Computed values

the mean of r2SCAN and BEEF-vdW run on O/Rh(1 ML)/Ir/Rh(111) system subjected to -2% strain finished: O chemisorption energy at 1/4 ML = -1.94 eV, ν⊥(O) at 1/4 ML = 499 cm-1, E(swapped) − E(unswapped) for the top two layers under oxygen = 0.21 eV per atom